Computed values

* TlInF3 (I4/mmm), (100) surface, 6.5 Å film: vdW-DF2 electron affinity 3.72 eV